When Au2 Ni6 Pb5 Sn7 in Pm, No. 6 is calculated with HSE06 hybrid DFT (remark: doubtful: it includes the strain energy of another functional's geometry), the mixing energy relative to Ni3AuSn6 and Ni3AuPb6 in the R-3m structure is 17.61 meV atom⁻¹.